Simulation summary

crystal  system  method  contribution of sulfur 3p atomic orbitals to the molecular orbital holding the excess electron in the relaxed anion [%]  contribution of oxygen 2p atomic orbitals to the molecular orbital holding the excess electron in the relaxed anion [%]  rms radius of the anion orbital holding the extra electron after geometry relaxation [angstrom]
gaseous S(OEt)2  name: diethoxosulfur  ωB97M-V//ωB97X-D3(BJ)  59  32  1.7